DFT results

- HgTe₃Zn₂ in No. 119: revPBE me* 0.05 m0
- LuO₈ScTa₂ in No. 3: r2SCAN me* 1.79 m0
- Al₂BaHfO₆ in No. 121: PBEsol me* 1.80 m0
- Sn2ScTaO6 in Amm2: PBE me* 0.40 m0
- Ba₂O₆TiZr in No. 38: PBEsol me* 0.66 m0
- ordered WSe₁.₇₅S₀.₂₅ in No. 8: GFN1-xTB (tight binding) (remark: doubtful) me* 0.58 m0
- Cu₂GaO₄Sc in No. 12: WC me* 0.47 m0
- InGa3Se3S in P3m1, +2% biaxial strain in the (0001) plane, other dimensions held: r²SCAN+rVV10 me* 0.15 m0
- LiBO2 in P21/c, at 2 GPa: PBEsol me* 0.63 m0
- Ba₂O₆PbZr in No. 87: r2SCAN me* 0.37 m0
- Al₂BN₃ in No. 156, at 2 GPa: PBE (remark: doubtful) me* 0.67 m0
- AgCs₂I₆Lu in No. 225: PBE+D3 me* 0.21 m0
- O₄TaY in No. 65: r2SCAN me* 0.89 m0
- ClFK₂O₄S₂ in No. 6, -2% uniaxial strain along [100]: LDA (remark: doubtful: it relaxed to a cell whose proportions differ from the given one's by over 8%) me* 0.29 m0
- InSi2TaO8 in I-4m2: PBE me* 1.50 m0
- ordered Ga₀.₁₂₅Al₀.₈₇₅P in No. 6, +2% uniaxial strain along [010]: optB88-vdW me* 0.33 m0
- Al₂As₂In₃P₃ in No. 8, +0.75% biaxial strain in the (001) plane: PBEsol me* 0.08 m0
- macedonite (O₃PbTi): rev-vdW-DF2 (remark: doubtful) me* 0.81 m0
- HfSSe in No. 12: r²SCAN+D3(BJ) (remark: doubtful) me* 0.50 m0
- Al2SeS in Pmn21: PBE (remark: doubtful) me* 1.45 m0
- Ba₂HfO₆Zr in No. 225, -3% biaxial strain in the (001) plane: RPBE me* 0.47 m0
- GeO₄Zr in No. 115: revPBE me* 0.26 m0
- cubic perovskite O₃PbSn: r2SCAN me* 0.27 m0
- Cl₃Sc in No. 148, +4.5% biaxial strain in the (0001) plane, other dimensions held: r²SCAN+rVV10 (remark: doubtful) me* 7.24 m0
- Al₂AsGa₃P₄ in No. 8, +3% uniaxial strain along [001], other dimensions held: LDA (remark: doubtful) me* 0.36 m0
- ordered Hf₀.₂₅Zr₀.₇₅O₂ in No. 121, at 12 GPa: r2SCAN me* 0.82 m0
- CdHgS₄Zn₂ in No. 156: r2SCAN me* 0.14 m0
- In3GaSe3S, sheet, -0.75% biaxial strain in its plane: MS2 me* 0.24 m0
- HfO₉Pb₃Ti₂ in No. 123: PBE me* 0.72 m0
- Cl₂Mn in No. 12, -2% biaxial strain in the (001) plane: LDA me* 1.71 m0
- O₃W in No. 113, +1.2% biaxial strain in the (001) plane: BLYP (remark: doubtful) me* 0.41 m0; vs observed: unstrained O3W (P21/c): electron mass = 0.9 m_e (298 K, approximate value)
- SnZnSi2O6 in C2/c, +1.5% biaxial strain in the (100) plane: rSCAN me* 1.15 m0